We ran PBE+rVV10L on the (100) surface of monoclinic TiVGeSi3 (C2, No. 5) (slab thickness = 8.3 Å) and found that its WF is 4.37 eV.
We ran GGA-PBEsol on the (100) surface of monoclinic Ga2Al3Sb5 (C2, No. 5) (slab thickness = 4.8 Å) (remark: doubtful) and found that its WF is 4.53 eV.
We ran GGA-PBEsol on the (10-10) surface of trigonal Co2Cu (P-3m1, No. 164) (slab thickness = 10.7 Å) and found that its E_surf is 2.63 J/m2.
We ran LDA on cubic ZrN and found that its density of states within about 0.4 eV of the Fermi energy is 0.319 states/eV per atom.